Simulation summary

CuBr, sheet; LDA (VWN); mean electron mass 0.40 m_e
anatase (TiO₂); LDA+U; mean electron mass 0.62 m_e; vs experiment: electron mass 1 m_e (anatase, smallest effective mass, slightly oxygen-deficient)
Al₂Mg₃N₄ (space group C2/c); DFT-LDA; mean electron mass 0.28 m_e
NbBiLi₂O₆ (space group R-3); vdW-DF; mean electron mass 1.08 m_e
Ta₂LiNaO₆ (space group R3); GGA-PBE; mean electron mass 0.90 m_e
cubic perovskite ZrMgO₃; DFT-LDA; mean electron mass 0.24 m_e
thortveitite-type V₂Zn₂O₇, -3.6% [100] uniaxial strain, lateral dimensions fixed; r²SCAN; mean electron mass 1.48 m_e
NbYO₄ (space group P-4m2); DFT-LDA (remark: doubtful); mean electron mass 0.55 m_e